Ni3B2 (space group No. 127), dilute Zn dopant / r²SCAN / solution energy of Zn on the Ni site: 0.10 eV / ΔH_sol(Zn on Ni site) at saturation: 0.42 eV / volume change per Zn atom substituting for Ni: 2.6 Å^3